1. ordered GaSe₀.₃₇₅S₀.₆₂₅ (P1, triclinic), neutral gallium vacancy (VGa) (site 1 of 8), 32-atom simulation cell: PBE0 (remark: doubtful) net magnetic moment of the simulation cell (spin only) 1 μB
2. tetragonal spinel GeCu₂O₄, gallium at the germanium position (GaGe), 1 of 4 replaced: r²SCAN (remark: doubtful) net magnetic moment of the simulation cell (spin only) 0.001 μB, largest on-site spin moment 0.610 μB
3. SnFe₃ (Pm3̄m, cubic), (111) face, 8.6 Å thick: GGA-PBEsol net magnetization 1.75 Bohr magnetons per atom
4. Pd₂Ge (P31m, trigonal): HSE03 mean density of states in a window of roughly ±0.4 eV centred on EF 0.206 states/eV per atom
5. NbHf₂C₃ (P3̄m1, trigonal), titanium at the niobium position (TiNb), 1 of 4 replaced: BEEF-vdW ΔE_sub -0.41 eV
6. UWN4 (P4/mmm): HSE mean density of states in a window of roughly ±0.4 eV centred on EF 0.154 states/eV per atom
7. TiMnIrSn (F-43m): GGA-PBEsol minimum optical phonon frequency ω_min at the Γ point (imaginary modes negative) 194.0 1/cm
8. TaHf₃S₂Se₆ (P2/m, monoclinic), two-dimensional structure, 1 monolayer: rVV10 energy of cleavage 0.41 J m⁻²
9. Sc₆Si₂GeBr₆ (C2/m, monoclinic): PET-OMat-S (machine-learned potential) (remark: doubtful: it includes the strain energy of another functional's geometry) formation energy -1.38 eV per atom
10. FeY₆Te₂ (P6̄2m, hexagonal), selenium at the tellurium position (SeTe), 1 of 6 replaced: r2SCAN+rVV10 mean density of states in a window of roughly ±0.4 eV centred on EF 0.827 states/eV per atom, spin polarization near the Fermi level 5.91 %, net magnetic moment of the simulation cell (spin only) 4.466 μB, largest on-site spin moment 2.606 μB
11. Mn₂TiO₆ (P3̄1m, trigonal), (101̄0) face, 16.5 Å thick: HSE (remark: not the ground state) net magnetization 0.67 Bohr magnetons per atom
12. MoWTa₂Se₈ (P3m1, trigonal): rVV10 a-axis length 3.426 Å, lattice parameter c 26.15 Å
13. BiPd₉Hf₂ (P4/mmm, tetragonal), neutral palladium vacancy (VPd) (site 4 of 4), 24-atom simulation cell: r²SCAN average outward relaxation of the first-neighbor shell around the defect -0.020 Å, maximum atomic displacement in the host lattice 0.152 Å
14. PdNa₂H₆ (Fm3̄m, cubic): r²SCAN hole eff. mass (directional harmonic avg.) 1.004 m_e
15. Pb₃ScBa₄O₁₂ (Im3̄m, cubic), indium at the lead position (InPb), 1 of 6 replaced: r²SCAN mean density of states in a window of roughly ±0.4 eV centred on EF 0.704 states/eV per atom
16. Ga₂Pd₅Ba (Immm, orthorhombic): r²SCAN mean density of states in a window of roughly ±0.4 eV centred on EF 0.298 states/eV per atom
17. Pd₃BaGe (Imma, orthorhombic), arsenic at the germanium position (AsGe), 1 of 6 replaced: r2SCAN+rVV10 ΔE_sub -0.34 eV
18. Ru₇Mo (P6̄m2, hexagonal), (112̄0) face, 4.1 Å thick: r2SCAN+SOC theoretical bandgap energy 0.00 eV
19. NbIr (P4/mmm), Ga substituting for Nb, 1 in 16: OFR2 (remark: doubtful: it includes the strain energy of another functional's geometry) ΔE_sub 0.30 eV
20. Al₆ZnAg₃ (P3̄m1, trigonal): r²SCAN volume per atom 16.2 Å³ per atom
21. PdBaSb₂ (P2₁/m, monoclinic), neutral boron interstitial (Bᵢ), 32-atom simulation cell: optB88-vdW mean density of states in a window of roughly ±0.4 eV centred on EF 0.435 states/eV per atom
22. InCu₂Ce (Fm3̄m, cubic), (110) face, 4.7 Å thick: GGA-PBEsol nearest-neighbor distance averaged over all atoms 2.696 Å, z_max − z_min of the slab's atomic positions 2.753 Å, min. internuclear distance 2.643 Å
23. zinc-blende BePo, neutral native polonium interstitial (Poᵢ), 32-atom simulation cell: r²SCAN theoretical width of the largest electronic gap close to EF 0.609 eV, theoretical highest occupied to lowest unoccupied eigenvalue gap 0.000 eV
24. Sn₂Ca₅Sb (I4/mcm, tetragonal), neutral oxygen interstitial (Oᵢ), 32-atom simulation cell: MS-B86bl mean density of states in a window of roughly ±0.4 eV centred on EF 0.273 states/eV per atom
25. Ge₃Si₂C (P3m1, trigonal), (112̄0) face, 9.2 Å thick: r²SCAN (remark: doubtful: the gap is so narrow that the bands may be crossed or inverted) theoretical smallest direct gap 0.300 eV
26. RuMnScSi₂ (I4̄m2, tetragonal), (100) face, 3.9 Å thick: HSE (remark: doubtful: it includes the strain energy of another functional's geometry) surface energy γ 1.79 J m⁻²
27. InBiF₆ (R3̄, rhombohedral), neutral indium vacancy (VIn), 32-atom simulation cell: DD-PBE0 theoretical highest occupied to lowest unoccupied eigenvalue gap 3.656 eV, net magnetic moment of the simulation cell (spin only) 3 μB, largest on-site spin moment 0.305 μB
28. Sn₄NiPd (P2₁/c, monoclinic), (001) face, 10.2 Å thick: GGA-PBEsol mean density of states in a window of roughly ±0.2 eV centred on EF 0.424 states/eV per atom
29. Co2PtPdSi2 (P4mm), neutral Si vacancy (next to 4 Co, 1 Pd and 4 Pt), 24-atom cell: GGA-PBEsol mean density of states in a window of roughly ±0.4 eV centred on EF 0.876 states/eV per atom, spin polarization near the Fermi level -30.10 %, net magnetic moment of the simulation cell (spin only) 5.138 μB, largest on-site spin moment 1.201 μB
30. YCoSi (P4/nmm), (100) surface, 7.8 Å film: DFT-LDA theoretical bandgap energy 0.00 eV
31. RhZrAs (F4̄3m, cubic), (110) face, 8.5 Å thick: WC CBM depth below vacuum 3.58 eV
32. KGdS2 (R-3m), (11-20) surface, 6.1 Å film: r²SCAN CBM depth below vacuum 2.45 eV